At the optB88-vdW level, W3Rh5 [Amm2, no. 38] (under 3 GPa pressure) shows a theoretical energy gap of 0.00 eV.